A Ga–F defect pair (Ga(Si)–Fᵢ) in 4H-silicon carbide (4H polytype, 0 charge state, Si site with 4 C neighbors at 1.89–1.90 Å) was studied in r²SCAN (remark: such values missed their lab check), where its initial-state C 1s BE shift vs. the perfect crystal (avg. of 2 atoms, 2.1 Å from defect center) equals -0.54 eV, its C 1s EB(defective) − EB(pristine) in the initial-state picture for an atom 2.2 Å from the defect centre equals 1.77 eV, its C 1s EB(defective) − EB(pristine) in the initial-state picture for an atom 2.4 Å from the defect centre equals -0.25 eV, its initial-state Si 2p BE shift vs. the perfect crystal (avg. of 2 atoms, 2.8 Å from defect center) equals -0.08 eV, its initial-state Si 2p BE shift vs. the perfect crystal (avg. of 2 atoms, 3.1 Å from defect center) equals 0.03 eV and its Si 2p EB(defective) − EB(pristine) in the initial-state picture for an atom 3.2 Å from the defect centre equals 0.08 eV.

the reaction AlBrI3* → AlBrI2* + I* on Al-terminated D023-ZrAl3(110) was studied in r2SCAN+rVV10//rev-vdW-DF2 (remark: this method puts whole depositions too far uphill), where its ΔrE for separately adsorbed species equals -1.40 eV.